According to r2SCAN, Zr4C3O2 (R-3m, No. 166) has a density of 6.37 g/cm³, an energy above competing phases of 100 meV/atom, a cohesive energy of 7.50 eV/atom and a states at Fermi level of 0.09 per eV per atom.

According to r2SCAN, a neutral vacancy on the Zn sublattice in Zn3H2O2 (P-4m2, No. 115) has a change of the net moment by a vacancy of 0.00 μB.

At the r2SCAN level, Hg2Zn2Sn3GeP8 (P-4, No. 81) shows an electronic permittivity by r2SCAN of 12.16.

At the r2SCAN level, the (010) surface of Ti8SnO (C2221) shows a surface energy of 1.6 J/m2.